- CdHg₂ZnTeS₃ [Cm]: HSE06 computed VBM–CBM gap 0.51 eV
- SrCaO₂ [P4/mmm], superlattice with a 1 + 1 repeat: RS-DDH computed VBM–CBM gap 5.72 eV